1. SiO₂(101) (α-cristobalite, OSiMe3: 2.4 nm⁻², OH: 2.4 nm⁻²), O atom (in C5H8O2; bonded to C, and to Si of the surface; accepting an H bond from O) of reacted acetylacetone (enol) (turned into C6H11O2 (with CH3 from the slab, on Si)), coverage 0.61 per nm²: r2SCAN ΔSCF on r2SCAN+rVV10 geometries (remark: its lab check passed, but had no case like this; one of several forms of this termination; other products may be lower) O 1s XPS peak position on a binding-energy scale zeroed at the adsorbate-free surface's vacuum level and calibrated with one measured line 536.60 eV, O 1s core-level shift with respect to the substrate line -0.66 eV, initial-state contribution to the O 1s core-level shift relative to the substrate peak -0.28 eV, final-state relaxation term in BE(O 1s) − BE(substrate O 1s) -0.38 eV
2. gas-phase reaction Hf(CH3O)(MeCp)2(CH3) + SiH3NHSiH3 → Hf(N(SiH3)2)(MeCp)2(CH3) + CH3OH, second reactant: a molecular model of an imide bridge; surface modeled: silicon nitride: transition-state theory with Eckart tunneling on ωB97M-V//ωB97X-D3(BJ) (remark: not checked against measurements) log10(k∞/k_coll) at 100 °C -16.1, log10(k∞/k_coll) at 200 °C -14.4, log10(k∞/k_coll) at 300 °C -13.3, log10(k∞/k_coll) at 400 °C -12.4
3. lithium and indium co-doped zinc blende ZnO, 4.17 at.% Li and 4.17 at.% In on the cation sublattice, stress-free, one quasi-random Zn44Li2In2O48 cell: DFT (PBEsol) (remark: not checked against measurements) E − Ewz 23.3 meV per formula unit
4. amorphous indium zinc oxide with an atomic In:Zn ratio of 1:3, Zn atom (bonded to 4 O at 1.91 to 2.06 Å) (the lower in coupling of 2 such), defect-free, quenched sample 4: LAK on r2SCAN geometries (remark: such values missed their lab check; a learned potential made the glass) ⁶⁷Zn NQCC (C_Q) -16.7 MHz
5. h-BN-like AlN with 33.3% Gd substitution on the cation sublattice, layers constrained to be planar, clamped to the wurtzite phase's (0001) plane at +3% biaxial strain, one quasi-random Al32Gd16N48 cell: r2SCAN meta-GGA (remark: not checked against measurements) lattice parameter a 3.457 angstrom, lattice constant c 4.853 angstrom
6. gas-phase reaction [Cd(OiPr)2]2 → 2 Cd(OiPr)2: PBE0-D3(BJ) (remark: not checked against measurements) ΔH_298K of dissociation 148.1 kJ/mol, molar reaction entropy Δ_rS_m at 298 K and 1 bar 191 J/(mol K)
7. MoOCl3 adsorbed on Si-terminated Mo5Si3(110): detailed balance with unit sticking on optB88-vdW//rev-vdW-DF2 (remark: the same calculation in rev-vdW-DF2 missed its lab check on binding energies; a bond is so stretched that an adsorbate may be little more than its pieces) common logarithm of the desorption rate coefficient k_des in s⁻¹ at 200 °C -15.0, common logarithm of the desorption rate coefficient k_des in s⁻¹ at 300 °C -9.0, common logarithm of the desorption rate coefficient k_des in s⁻¹ at 400 °C -4.8
8. pristine RuAl (110) facet, Cl atom (bonded to Al, and to Ru of the surface; one of 2 alike) of intact adsorbed AlMeCl2, coverage 1.00 per nm²: RPBE ΔSCF on r2SCAN+rVV10 geometries (remark: not checked against measurements; at best metastable, as a reacted form is lower) core-level Cl 2p3/2 binding-energy shift (relative to Cl bonded to Al in gaseous AlMeCl2, after adding the adsorbate-free surface's work function) -2.44 eV
9. Ta (space group Im3̄m, #229), in shear on (110) along [1-11], other stresses relaxed: r2SCAN meta-GGA (remark: not checked against measurements; the structure may change to another form before the highest stress) engineering shear strain γ at the ideal shear strength 21 %
10. a free-standing (100) film of 4 cation layers cut from monoclinic (P21/c) ZrO2, bare: LDA on r2SCAN+rVV10 geometries (remark: not checked against measurements) E_surf (mean of both faces) 1.81 J/m2, E − E(bulk monoclinic P21/c) 782.6 meV per cation, vacuum-level difference ΔE_vac between the two sides (absolute value) 0.02 eV
11. gaseous Mo(CO)(N2)⁻, quartet, anion of: carbonyl(dinitrogen)molybdenum: B2GP-PLYP-D3(BJ)//ωB97X-D3(BJ) (remark: the doublet is spin-contaminated, so the true gap may differ much; a ground state's spin is unsure) electronic energy of the doublet relative to the quartet -0.51 eV
12. a stack of MoS2, MoS2 and WS2 (bottom to top) in AbA CaC AcA stacking, sites lettered from the bottom, anions in capitals, strained to a common lattice: rev-vdW-DF2 with spin-orbit coupling (remark: not checked against measurements) VBM at Γ relative to the vacuum level above -5.522 eV, VBM weight on layer 1 from the bottom 22 %, VBM weight on layer 2 from the bottom 54 %, VBM weight on layer 3 from the bottom 25 %, vacuum-aligned CBM at fractional position 0.53 along Γ→K (top-side vacuum reference) -4.452 eV, layer-resolved CBM weight (layer 1, numbered bottom to top) 27 %